Computed values

The reaction Si-C + HCl → Si-Cl + H-C of one molecule with one Si-C bond in non-crystalline SiCN hydrogenated to 39 at.% H (cell formula Si36N22C28H54) (one typical scissile bond of 1.85 Å, first coordination shell of the attacked Si: 1 H, 1 N, 2 C, of the leaving C: 1 H, 3 Si at 106°, 110° and 116° from the bond) was studied in transition-state theory on r²SCAN+rVV10 (remark: not checked against measurements; the glass is a bond-switching model; the highest of 2 saddles; rough, as the saddle's unstable mode wasn't resolved; no tunnelling or back reaction), where its log10 of the prefactor in s⁻¹ (including the zero-point term, 900 °C) equals 12.0.

Within transition-state theory on r²SCAN+rVV10, the reaction Si-F + HF → Si-F + HF of one molecule with one Si-F bond in amorphous silicon oxyfluoride (SiOF) whose F atomic fraction is 7% (represented by Si36F8O68) (one representative scissile bond of 1.59 Å, first coordination shells: 1 F and 3 O around the attacked Si, 1 Si around the leaving F) (remark: not checked against measurements; the glass is a bond-switching model; no tunnelling or back reaction) is found to have a log10 of the prefactor in s⁻¹ (including the zero-point term, 25 °C) of 12.7, a log10 of the rate constant in s⁻¹ (once the molecule is beside the bond, 400 °C) of -0.2, a log10 of the rate per bond in s⁻¹ (in equilibrium with the gas at 1 bar, 400 °C) of -2.8, a log10 of the prefactor in s⁻¹ (including the zero-point term, 400 °C) of 11.9, a log10 of the rate constant in s⁻¹ (once the molecule is beside the bond, 900 °C) of 4.6 and a log10 of the rate per bond in s⁻¹ (in equilibrium with the gas at 1 bar, 900 °C) of 0.8.

The reaction Si-C + HF → Si-F + H-C of one molecule with one Si-C bond in non-crystalline SiOCN with 11 atom % H (represented by Si40O40N18C10H14) (one bond selected for low E_product, r = 1.98 Å, θ(Si–C–X) = 101°/102°/140°, nearest neighbors of attacked Si: 3 O and 1 C, of leaving C: 2 H and 2 Si) was studied in transition-state theory on r²SCAN+rVV10 (remark: not checked against measurements; the glass is a bond-switching model; no tunnelling or back reaction), where its log10 of the prefactor in s⁻¹ (including the zero-point term, 25 °C) equals 13.5, its log10 of the rate constant in s⁻¹ (once the molecule is beside the bond, 400 °C) equals 2.9, its log10 of the rate per bond in s⁻¹ (in equilibrium with the gas at 1 bar, 400 °C) equals 0.2, its log10 of the prefactor in s⁻¹ (including the zero-point term, 400 °C) equals 12.6, its log10 of the rate constant in s⁻¹ (once the molecule is beside the bond, 900 °C) equals 6.8 and its log10 of the rate per bond in s⁻¹ (in equilibrium with the gas at 1 bar, 900 °C) equals 2.7.

The reaction Si-CH3 + HCl → Si-Cl + CH4 of one molecule with one Si-CH3 bond in hydrogenated amorphous silicon carbide (SiC:H) with 42% H (modelled as Si40C44H60) (at one 1.89 Å bond picked as typical, with the attacked Si bonded to 3 C and 1 Si, and the leaving C to 3 H and 1 Si at angles of 107°, 107° and 119° to the bond) was studied in transition-state theory on r²SCAN+rVV10 (remark: not checked against measurements; the glass is a bond-switching model; the highest of 2 saddles; no tunnelling or back reaction), where its log10 of the prefactor in s⁻¹ (including the zero-point term, 900 °C) equals 11.0.